DFT results

formula	space group	theory	remark	result	measured
Al2CS	P-3m1	HSE06+D3	-	theoretical electronic band gap 3.37 eV	-
PtPdS2	Pmna	HSE06	-	theoretical smallest direct gap 1.26 eV	-
TiGe2O6	Cmmm	r²SCAN	-	density ρ 5.50 g/cm^3; energy relative to competing phases 14 meV atom⁻¹; cohesive energy of the solid 5.58 eV/atom	-
Ga3OCl5	P21/c	r2SCAN+rVV10	-	theoretical electronic band gap 4.32 eV	-
rock-salt PbSe	-	r2SCAN+rVV10	-	bulk modulus B 54 GPa	bulk modulus 47.7 GPa (cubic, from single-crystal elastic constants)
MoNb2SiTe6	Pnma	r2SCAN+rVV10	-	E_f -0.48 eV/atom	-
Mo8Hg3Se16	R-3m	HSE06 with spin-orbit coupling	-	theoretical electronic band gap 1.43 eV	-
NbTiDyCaO4N2	Pc	HSE06	4f levels left out	theoretical smallest direct gap 2.86 eV	-